monoclinic Br6Mn2Pb (space group C2/m, No. 12)
functional: r²SCAN+U+rVV10
TN: 7.0 K
MFA critical temperature Tc: 14 K
asymptotic Curie temperature: 9.8 K
bandwidth of spin-wave excitations: 2.1 meV
maximum magnon velocity: 0.27 km/s
velocity of the slowest spin waves: 0.02 km/s

triclinic As6Fe7O24 (space group P-1, No. 2)
functional: r²SCAN+U
TN: 56 K
MFA critical temperature Tc: 93 K
asymptotic Curie temperature: -115 K
bandwidth of spin-wave excitations: 13 meV
maximum magnon velocity: 4.0 km/s
velocity of the slowest spin waves: 1.5 km/s

6H-BaO3Tc
functional: r2SCAN meta-GGA
TN: 806 K
MFA critical temperature Tc: 1230 K
asymptotic Curie temperature: -1090 K
bandwidth of spin-wave excitations: 298 meV
maximum magnon velocity: 96 km/s

orthorhombic Br8Li3Os (space group C222, No. 21)
functional: r²SCAN+rVV10
TN: 65 K
MFA critical temperature Tc: 99 K
asymptotic Curie temperature: -121 K
bandwidth of spin-wave excitations: 19 meV
maximum magnon velocity: 13 km/s
velocity of the slowest spin waves: 7.3 km/s